DFT results

DFT-r2SCAN predicts that VCrAs2 (space group P4/mmm) has a ρ of 6.14 g/cc, a signed distance to the hull of all other phases (positive above) of 177 meV atom⁻¹, a cohesive energy of 3.83 eV atom⁻¹ and a density of states at the Fermi energy of 0.29 per eV per atom.

DFT-PBE predicts that α-PbMgNa2 has a total magnetic moment per atom of 0.00 μB/atom.